| formula | space group | case | method | remark | specific surface energy [J m-2] |
|---|---|---|---|---|---|
| orthorhombic Ni<sub>2</sub>PPd(021) | Cmcm, No. 63 | no spin | r2SCAN | - | 1.66 |
| YGG (Ga<sub>5</sub>O<sub>12</sub>Y<sub>3</sub>) | - | (110) facet | r2SCAN | - | 1.98 |
| monoclinic B<sub>7</sub>F<sub>56</sub>InSn<sub>16</sub>(001) | Cm, No. 8 | - | r2SCAN+rVV10 | perhaps lowered by a distortion | 0.25 |
| AlC<sub>3</sub>Ta<sub>4</sub> MAX phase(0001) | - | - | PBEsol | - | 2.43 |
| tetragonal InKSe<sub>2</sub>(101) | I-42d, No. 122 | - | r2SCAN | - | 0.34 |
| hexagonal Si<sub>3</sub>Ti<sub>3</sub>V<sub>2</sub>(0001) | P6<sub>3</sub>/mcm, No. 193 | - | r2SCAN | - | 2.30 |
| Hf2O | P-31m | (11-21) surface | r2SCAN+rVV10 | - | 2.11 |
| trigonal ordered In<sub>0.5</sub>Al<sub>0.5</sub>N(01-11) | P3m1, No. 156 | - | r2SCAN+rVV10 | may be polar | 2.15 |
| trigonal P<sub>2</sub>Pd<sub>2</sub>Zr(0001) | P-3m1, No. 164 | - | r2SCAN | - | 0.83 |
| tetragonal Ag<sub>3</sub>LiMg(103) | P4/mmm, No. 123 | - | r2SCAN | - | 0.92 |
| trigonal As<sub>2</sub>O<sub>6</sub>Sr(10-11) | P-31m, No. 162 | - | r2SCAN | - | 0.73 |
| tetragonal Ag<sub>2</sub>BeSnTe<sub>4</sub>(111) | I-42m, No. 121 | - | r2SCAN+rVV10 | - | 0.43 |
| Rb3K3Zn4Sn3Se13 | R3m | (11-20) surface | r2SCAN+rVV10 | perhaps lowered by a distortion | 0.34 |
| monoclinic AsFeTe(100) | P2<sub>1</sub>/c, No. 14 | no spin | r2SCAN+rVV10 | - | 1.07 |
| Sr8CeZr7O24 | P-1 | (001) surface | r2SCAN | - | 1.14 |
| hexagonal Mg<sub>8</sub>N<sub>6</sub>Zn(11-20) | P6<sub>3</sub>/mcm, No. 193 | - | r2SCAN | - | 1.30 |
| tetragonal AuBa<sub>8</sub>N<sub>8</sub>O<sub>16</sub>Ta<sub>7</sub>(001) | P4mm, No. 99 | - | r2SCAN | may be polar | 0.99 |
| hexagonal Bi<sub>3</sub>OTe<sub>3</sub>(11-21) | P6<sub>3</sub>/m, No. 176 | - | r2SCAN+rVV10 | perhaps lowered by a distortion | 0.35 |
| perovskite NaO<sub>3</sub>Sb(101) | - | - | r2SCAN | may be polar | 1.56 |
| zinc-blende CdSe(100) | - | - | r2SCAN | - | 0.47 |
| monoclinic Cl<sub>4</sub>MnTl<sub>2</sub>(102) | P2<sub>1</sub>/m, No. 11 | - | r2SCAN+rVV10 | - | 0.23 |
| TaOsB | Pmma | (001) surface | r2SCAN+rVV10 | - | 3.68 |
| monoclinic Ag<sub>3</sub>Sn<sub>2</sub>Te<sub>4</sub>(001) | C2/c, No. 15 | - | r2SCAN+rVV10 | - | 0.44 |
| orthorhombic AsHfTi(101) | Pnma, No. 62 | - | r2SCAN | - | 1.88 |
| rhombohedral Ba<sub>3</sub>Bi<sub>2</sub>S<sub>4</sub>Te<sub>2</sub>(0001) | R-3m, No. 166 | - | r2SCAN+rVV10 | - | 0.14 |
| orthorhombic Br<sub>2</sub>Cl<sub>2</sub>MgNa<sub>2</sub>(111) | Pbam, No. 55 | - | r2SCAN+rVV10 | - | 0.26 |
| Co8Pt | Cmcm | (001) surface | r2SCAN+rVV10 | - | 2.46 |
| Cr3GaN | P-4m2 | (110) surface | r2SCAN | - | 1.88 |
| ScCuGa5 | P4/mmm | (111) surface | r2SCAN | - | 0.81 |
| A15 AuTa<sub>3</sub>(110) | - | - | r2SCAN | - | 2.63 |
| orthorhombic CuSSb(011) | Pnma, No. 62 | - | r2SCAN+rVV10 | - | 0.51 |
| BaGa2Sb2 | Pnma | (111) surface | r2SCAN+rVV10 | - | 0.66 |